DFT (r2SCAN) predicts that MnFeNiGa [#216] has a density of states within about 0.4 eV of the Fermi level of 0.638 states/eV per atom, a spin polarisation near the Fermi level of 52.77 % and a largest spin moment on one atom of 3.181 μB.